Within r²SCAN, Ga<sub>9</sub>In<sub>2</sub>Ca<sub>3</sub> (space group Immm, no. 71) is found to have a formation energy of -0.4 eV per atom. Within r²SCAN, AlLi<sub>3</sub>Cs<sub>2</sub>O<sub>4</sub> (space group Ibam, no. 72) is found to have a formation energy of -2.2 eV per atom. Sr2Ru2Si2B (space group C2/m) was studied in r²SCAN, where its formation energy equals -0.6 eV per atom. Within r2SCAN+rVV10, C<sub>3</sub>H<sub>19</sub>NNa<sub>2</sub>O<sub>12</sub>P<sub>2</sub> (space group P-1, no. 2) is found to have a formation energy of -1.1 eV per atom.